DFT results

Compound & Space group & Theory & CBM effective mass [m0] \\
\hline
CsCdAs & P4/nmm & r2SCAN+rVV10 & 0.24 \\